Computed values

Task: estimate the r2SCAN result for Cu1 Rb1 Se1 (space group I4/mmm, No. 139).
Answer: formation enthalpy -0.75 eV per atom

Task: estimate the SCAN result for Hf1 N2 Sc1 (space group P6_3/mmc, No. 194) (remark: doubtful: it includes the strain energy of another functional's geometry).
Answer: formation enthalpy -2.04 eV per atom

Q: What does LAK give for aluminium phosphate (AlPO4) (space group Cmmm, No. 65)?
A: The formation enthalpy is -2.57 eV per atom.
Measurements on AlPO4 (hexagonal, P3121) find a formation enthalpy of -1734 kJ/mol (298.15 K).

Task: estimate the MS-B86bl result for Ag5 Sr1 (space group F-43m, No. 216).
Answer: formation enthalpy -0.15 eV per atom

Q: What does MACE-MPA-0 (machine-learned potential) give for La1 Lu1 S2 (space group P4/mmm, No. 123)?
A: The formation enthalpy is -1.95 eV per atom.

Q: What does vdW-DF-cx give for Mg2ZnCd3Se4Te2 (space group P1) (remark: doubtful: it includes the strain energy of another functional's geometry)?
A: The formation enthalpy is -0.70 eV per atom.

Q: What does MACE-MPA-0 (machine-learned potential) give for Ge4 S2 Se1 Te1 (space group R3m, No. 160) (remark: doubtful: the cell's symmetry or starting geometry may have kept it from a lower structure)?
A: The formation enthalpy is -0.16 eV per atom.

Task: estimate the PBEsol result for Ag2SiTeO6 (space group R3).
Answer: formation enthalpy -1.22 eV per atom